Calculations on BaCaTi₂O₆ (Amm2) with HSE06 with spin-orbit coupling where it matters, at 300 K yield a HSE06 hole DOS mass of 3.10 m_0.
Calculations on Ca₆ZrO₈ (Fm-3m) with Boltzmann equation in r2SCAN yield an off-diagonal share of the lattice thermal conductivity at 300 K from r2SCAN Boltzmann transport of 5.56 %, a κ_L anisotropy (max/min) at 300 K from the r²SCAN phonon BTE of 1.00, a 300 K lattice thermal conductivity (LTC) in the lowest-κ direction from r2SCAN Boltzmann transport calculations of 7.47 W/m·K, a mean relative phonon linewidth at 300 K (BTE, r2SCAN) of 1.94 % and an isotropic average of the lattice thermal conductivity at 300 K at the r2SCAN level of 7.5 W/m·K.
Calculations on Li3Ag6In (P21/m) with G0W0@r2SCAN yield a hot-electron lifetime at 2 eV (G0W0) of 7.9 fs, a G0W0 electron inelastic mean free path at 2 eV of 6.8 nm, a G0W0 electron inelastic mean free path at 5 eV of 1.67 nm, a G0W0 quasiparticle lifetime of holes 2 eV below the Fermi level of 7.7 fs and a hole IMFP at 2 eV (G0W0) of 6.1 nm.
With r²SCAN, we obtain for La₂SnO₅ (Pnma) a mean sound velocity (Debye average) of 3.29 km s⁻¹, a max. P-wave velocity V_P over all directions of 6.09 km s⁻¹, a speed of the slowest acoustic mode in its slowest direction of 2.60 km s⁻¹, an acoustic impedance Z (polycrystal) of 34.2 MRayl and a Cahill–Watson–Pohl κ_L,min at T = 300 K of 0.88 W/m·K.
Calculations on CrSi2-type HfSn₂ with r²SCAN yield an average volume per atom of 22.2 Å3/atom.
Calculations on ScNiB₄ (Pbam) with r2SCAN, with independent particles yield an optical constant k of the film at 365 nm of 2.11 and a Re(ñ) of the film at 365 nm of 2.90.
Calculations on LiMn(PO4)(OH) (P-1) with r²SCAN yield an enthalpy of formation of -2.17 eV/atom.
Calculations on V₂WMo (F-43m) with r2SCAN, from the optical spectrum yield a Drude plasma frequency of 7.23 eV.
Calculations on Cu₆FeSnS₈ (F-43m) with r²SCAN yield a largest atomic magnetic moment of 3.33 Bohr magnetons, a μ_0M of 0.08 T, a magnitude of the spin polarisation P at the Fermi energy of 45 % and an E(lowest non-FM order) − E(FM) of 68 meV per magnetic atom.
Calculations on MgHg₂Se₃ (Imm2) with r2SCANh yield an average volume per atom of 28.2 Å3/atom.
Calculations on FeTiO3 (P-1) (transition: Néel) with HSE06 fit to orders yield a T_N^MF (HSE06, energy mapping) of 82 K, a Curie-Weiss temperature from HSE06 energy mapping of 49 K, a magnon bandwidth W from a fit to HSE06 energies of magnetic configurations of 19 meV and a HSE06 magnon velocity v_m by the energy-mapping method of 1.6 km s⁻¹. In experiments on FeTiO3 (ilmenite, R-3), the Curie-Weiss temperature is 17 K.
With r2SCAN+rVV10, we obtain for CsHg₃Bi (Cmcm) a magnetic moment per atom of 0.00 μB/atom.
Calculations on GaSiO₃ (P1) with r²SCAN yield an enthalpy of formation of -2.41 eV/atom.
With r²SCAN, we obtain for BaCu₂Se₂ (Pnma) a bulk modulus B of 63 GPa.
With r²SCAN, we obtain for Mn₃Rh₁₃ (Amm2) a density ρ of 11.36 g/cc, an energy above the lowest-energy combination of other phases of 22 meV/atom, an E_coh of 5.18 eV/atom and a N(E_F) of 1.19 per eV per atom.
Calculations on Au₅Si₂ (Cmcm) with r²SCAN yield an intermediate-to-maximum principal plasma frequency ratio of 0.99, a flat-surface absorptance averaged over the solar spectrum of 28 %, a T_vis (daylight, 200 nm thick film) of 0.00 %, a plasmonic figure of merit −ε′/ε″ at 555 nm of 0.81, an optical reflectance for 555 nm light of 65 % and a polarization contrast in reflectance at 555 nm of 9 points.
With r2SCAN+U, we obtain for Ba₃Sr₅MnTi₇O₂₄ (Cm) a r2SCAN+U BTE phonon MFP at 50% thermal conductivity accumulation at 300 K of 3.2 nm and a r2SCAN+U BTE 4ph share of heat-carrying phonon scattering at T = 300 K of 13.9 %.
With HSE, we obtain for Cs₂ThTe₃ (C2/m) a computed band gap of 2.69 eV.
With r²SCAN, we obtain for a (0 1 1)-oriented Co₄Ir₅ surface (Immm) a surface formation energy of 2.07 J/m2.
With r²SCAN, we obtain for ZnInGeAs₃ (C222) a bulk modulus B of 64 GPa.
With Boltzmann equation in PET-MAD, on a structure that the potential relaxed and DFT didn't, we obtain for rock salt MgS (temperature: 300) a κ_C/(κ_P + κ_C) at 300 K (phonon BTE, ML potential) of 1.00 %, a relative contribution of four-phonon processes to the scattering of heat-carrying modes at 300 K, from the Boltzmann transport equation with a machine-learned potential of 20.2 %, a phonon mean free path at which the normalized cumulative κ_L reaches 0.5 (BTE with an MLFF, T = 300 K) of 20.2 nm, a phonon thermal conductivity along a at 300 K from the BTE with MLIP force constants of 17.80 W/m·K, a phononic thermal conductivity κ_ph parallel to the crystallographic b axis at 300 K from the BTE with a machine learning potential (MLP) of 17.80 W/m·K and a lattice thermal conductivity κ_L in the c direction at 300 K from the phonon BTE with a machine learning interatomic potential of 17.80 W/m·K.
With HSE, we obtain for Ga₂SiSe (I-42d) an average volume per atom of 23.4 Å3/atom.
With r2SCAN+rVV10, we obtain for Be₂GeSiN₄ (I-4) an enthalpy of formation of -1.14 eV/atom.
With r²SCAN, we obtain for Ca2TeS (R3m) an electronic part of the relative permittivity at the r²SCAN level of 3.82.